When trigonal scandium indium nitride Sc2InN3 (P-3m1, trigonal) (-3.6% biaxial strain in the (0001) plane) is calculated with r²SCAN, the energy relative to the unstrained cell is 50.18 meV/atom and the mean in-plane stress, positive in tension is -19.52 GPa.

When wurtzite ZnS (P63mc) (+2.25% shear strain between [1-100] and [0001]) is calculated with LDA, the energy relative to the unstrained cell is 0.901 meV/atom and the shear stress is 0.686 GPa.

We ran PET-MAD-S 1.6 (machine-learned potential) on monoclinic molybdenum tungsten oxide MoW3O12 (Pm, monoclinic) (-0.8% biaxial strain in the (001) plane) and found that its energy relative to the unstrained cell is 1.469 meV/atom and its mean in-plane stress, positive in tension is -2.052 GPa.

We ran PET-MAD-S 1.6 (machine-learned potential) on orthorhombic Al4CO4 (Cmc2_1, orthorhombic) (+2% uniaxial strain along [010], other dimensions held) and found that its energy relative to the unstrained cell is 2.644 meV/atom and its uniaxial stress, positive in tension is 3.412 GPa.

When rhombohedral scandium gallium nitride ScGaN2 (R-3m, rhombohedral) (-1% uniaxial strain along [0001]) is calculated with r2SCAN+rVV10, the energy relative to the unstrained cell is 1.438 meV/atom and the uniaxial stress, positive in tension is -4.277 GPa.

When L12 TaCo3 (Pm-3m, cubic) (+1.5% biaxial strain in the (001) plane) is calculated with EAM (force field), the energy relative to the unstrained cell is 3.716 meV/atom and the mean in-plane stress, positive in tension is 3.110 GPa.

When monoclinic magnesium carbide Mg2C3 (C2/m, monoclinic) (+3% biaxial strain in the (100) plane, other dimensions held) is calculated with r2SCAN+rVV10, the energy relative to the unstrained cell is 13.45 meV/atom and the mean in-plane stress, positive in tension is 6.449 GPa.

We ran LDA on 2H-SnS2 (P-3m1, trigonal) (-1.6% biaxial strain in the (10-10) plane) and found that its energy relative to the unstrained cell is 3.584 meV/atom and its mean in-plane stress, positive in tension is -1.568 GPa.

When MgAl2O4 (Cmcm) (-0.5% uniaxial strain along [001]) is calculated with TM, the energy relative to the unstrained cell is 0.288 meV/atom and the uniaxial stress, positive in tension is -1.888 GPa.

We ran HSE06 on rhombohedral In5Ga2Sb3As4 (R3m, rhombohedral) (-3.6% uniaxial strain along [0001]) and found that its energy relative to the unstrained cell is 10.99 meV/atom and its uniaxial stress, positive in tension is -3.340 GPa.

We ran rigid-ion Morse (force field) on rhombohedral BaTiO3 (R3m) (-2.4% uniaxial strain along [1-100]) (remark: doubtful) and found that its energy relative to the unstrained cell is 5.908 meV/atom and its uniaxial stress, positive in tension is -6.176 GPa.

When wurtzite ZnTe (+2.4% biaxial strain in the (10-10) plane) is calculated with r²SCAN, the energy relative to the unstrained cell is 9.537 meV/atom and the mean in-plane stress, positive in tension is 2.168 GPa.

We ran GGA-PBEsol on monoclinic beryllium mercury zinc selenide Be2HgZnSe4 (Cm, monoclinic) (+3.6% shear strain between [100] and [010]) and found that its energy relative to the unstrained cell is 2.132 meV/atom and its shear stress is 0.905 GPa.

When orthorhombic VIr (-1.5% uniaxial strain along [100]) is calculated with SevenNet-l3i5 (machine-learned potential) (remark: doubtful: it relaxed to a cell whose proportions differ from the given one's by over 8%), the energy relative to the unstrained cell is 0.382 meV/atom and the uniaxial stress, positive in tension is -0.564 GPa.

When tetragonal zirconium nickel silicide ZrNi2Si2 (I4/mmm, tetragonal) (-2.25% biaxial strain in the (110) plane, other dimensions held) is calculated with PET-OMat-S (machine-learned potential), the energy relative to the unstrained cell is 18.12 meV/atom and the mean in-plane stress, positive in tension is -9.923 GPa.

We ran MACE-MPA-0+D3(BJ) (machine-learned potential) on K3RbGe2As4 (Cm) (-1% uniaxial strain along [100]) and found that its energy relative to the unstrained cell is 0.316 meV/atom and its uniaxial stress, positive in tension is -0.331 GPa.

When trigonal GaBNP (P3m1, trigonal) (-4.5% biaxial strain in the (10-10) plane) is calculated with PET-OMat-S (machine-learned potential), the energy relative to the unstrained cell is 64.41 meV/atom and the mean in-plane stress, positive in tension is -20.11 GPa.

When orthorhombic scandium selenide Sc2Se3 (Immm, orthorhombic) (+1% uniaxial strain along [010]) is calculated with LDA, the energy relative to the unstrained cell is 1.154 meV/atom and the uniaxial stress, positive in tension is 1.587 GPa.

When rhombohedral InGa4P3Sb2 (R3m, rhombohedral) (-1.5% biaxial strain in the (0001) plane) is calculated with PET-OMAD-S+D3(BJ) (machine-learned potential), the energy relative to the unstrained cell is 4.542 meV/atom and the mean in-plane stress, positive in tension is -2.098 GPa.

When Mg2GeO4 (Fd-3m) (+1.2% uniaxial strain along [001]) is calculated with r²SCAN, the energy relative to the unstrained cell is 0.852 meV/atom and the uniaxial stress, positive in tension is 2.737 GPa.

When rhombohedral Al5P3Sb2 (R3m, rhombohedral) (-4.5% biaxial strain in the (10-10) plane, other dimensions held) is calculated with PET-OMat-S (machine-learned potential), the energy relative to the unstrained cell is 52.27 meV/atom and the mean in-plane stress, positive in tension is -8.289 GPa.

When orthorhombic NaYSeTe (I2_12_12_1, orthorhombic) (+0.8% biaxial strain in the (001) plane) is calculated with GGA-PBEsol, the energy relative to the unstrained cell is 0.931 meV/atom and the mean in-plane stress, positive in tension is 0.597 GPa.

We ran r²SCAN on TiO2(B) (C2/m) (+2.25% shear strain between [001] and [010]) and found that its energy relative to the unstrained cell is 1.195 meV/atom and its shear stress is 1.431 GPa.

When orthorhombic cesium oxide CsO (Cmce, orthorhombic) (+2.25% uniaxial strain along [010], other dimensions held) is calculated with LDA, the energy relative to the unstrained cell is 1.537 meV/atom and the uniaxial stress, positive in tension is 1.088 GPa.